* LuRhPtAu (Pmmm, No. 47), on the lattice of ScRhPtAu: DFT (PBEsol) calculated band-gap energy 0.0 eV